Simulation summary

Formula & Space group & Method & Energy of mixing from MgSbSe2I and MgSbS2I in the C2/m structure [meV/atom] \\
\hline
Mg2Sb2SeS3I2 & Cm & r2SCAN+SOC & 1.472 \\